Simulation summary

compound	space group	method	result
TiNb3C2As2	P3m1	DFT-r2SCAN	avg. Im ε_inter for λ from 800 to 2500 nm 31
GdY3Ni4	Pm	DFT-r2SCAN	average QTAIM charge of Gd 1.26 e; average QTAIM charge of Y 1.49 e; average QTAIM charge of Ni -1.44 e
Ca2Ni4GeSb3	P-4m2	DFT-r2SCAN	Sb 5s orbital occupancy per atom 1.7; antimony 5s band centre (filled states only, Fermi level at zero) -10.12 eV; Sb 5p orbital occupancy per atom 3.9; antimony 5p band centre (filled states only, Fermi level at zero) -3.69 eV
RaB4S7	Pmn21	DFT-r2SCAN	B 2p orbital occupancy per atom 2.3; S 3p orbital occupancy per atom 4.4; centroid of the occupied S 3p PDOS (E_VBM = 0) -3.01 eV